Simulation summary

| compound | symmetry | theory | result | expt. |
|---|---|---|---|---|
| rock-salt KBr | Fm-3m, no. 225 | DFT-PBEsol | lattice constant a 6.556 Å; density 2.805 g/cm³; mean distance to the nearest neighbour 3.278 Å; shortest distance from Br to its first shell of neighbours 3.278 Å; longest distance from Br to its first shell of neighbours 3.278 Å | a = 6.6 Å (NaCl type, 298 K), density = 2.75 g/cm³ (cubic, specific gravity) |
| rhombohedral Sc8ZrN6 | R-3, no. 148 | DFT-r2SCAN | lattice constant a 5.574 Å; lattice constant c 23.78 Å; density 4.164 g/cm³; mean distance to the nearest neighbour 2.195 Å; shortest distance from Zr to its first shell of neighbours 2.296 Å; longest distance from Zr to its first shell of neighbours 2.296 Å | - |